Meep, on r2SCAN gives cubic Al2 N1 Zr6 in Fm-3m a wire grid polarizer contrast ratio at 365 nm of 28.2 dB and a 365 nm transmittance as a wire-grid polarizer of 66 %. Meep, on r2SCAN+U with the gap of HSE06 predicts that monoclinic Ba2 Co1 O5 Y1 in P21/c has a wire grid polarizer contrast ratio at 365 nm of 0.3 dB and a 365 nm transmittance as a wire-grid polarizer of 96 %. Meep, on r2SCAN+U with the gap of HSE06 gives monoclinic Ni5 O8 in C2/m a wire grid polarizer contrast ratio at 365 nm of 31.2 dB and a 365 nm transmittance as a wire-grid polarizer of 64 %. Meep, on r2SCAN with the gap of HSE06 gives monoclinic La1 Na1 Pb2 Se5 Sn1 in Cm (gap: HSE06, wavelength: 365, period: 100, width: 30, height: 150) a wire grid polarizer contrast ratio at 365 nm of 48.9 dB and a 365 nm transmittance as a wire-grid polarizer of 60 %. Meep, on r2SCAN with the gap of HSE06 predicts that orthorhombic inverse perovskite Ca3SiO in Pnma has a wire grid polarizer contrast ratio at 365 nm of 26.4 dB and a 365 nm transmittance as a wire-grid polarizer of 66 %. Meep, on r2SCAN+U predicts that orthorhombic Mo1 O4 Rh1 in Cmmm has a wire grid polarizer contrast ratio at 365 nm of 16.8 dB and a 365 nm transmittance as a wire-grid polarizer of 70 %. Meep, on r2SCAN gives CaBi6S4 in P-3m1 a wire grid polarizer contrast ratio at 365 nm of 50.8 dB and a 365 nm transmittance as a wire-grid polarizer of 60 %. Meep, on r2SCAN with the gap of HSE06 gives tetragonal Ge3 Si4 Sn1 in I-42m a wire grid polarizer contrast ratio at 365 nm of 44.1 dB and a 365 nm transmittance as a wire-grid polarizer of 52 %. an index that was given by hand predicts that orthorhombic B1 Re1 W1 in Ima2 (gap: HSE06, wavelength: 365, period: 100, width: 30, height: 150) (remark: with an index that was given by hand) has a wire grid polarizer contrast ratio at 365 nm of 39.2 dB, a 365 nm transmittance as a wire-grid polarizer of 63 %, an index of refraction of the film at 365 nm of 3.28 and a film k at 365 nm of 2.60. Meep, on r2SCAN with the gap of HSE06 predicts that cubic Mg3 N1 Sb1 in Pm-3m has a wire grid polarizer contrast ratio at 365 nm of 27.2 dB and a 365 nm transmittance as a wire-grid polarizer of 60 %. Meep, on r2SCAN+rVV10 gives cubic Ag1 Li1 Mg1 Si1 in F-43m a wire grid polarizer contrast ratio at 365 nm of 38.8 dB and a 365 nm transmittance as a wire-grid polarizer of 68 %. Meep, on r2SCAN predicts that TaWSi4 in P4/nmm has a wire grid polarizer contrast ratio at 365 nm of 55.3 dB and a 365 nm transmittance as a wire-grid polarizer of 58 %.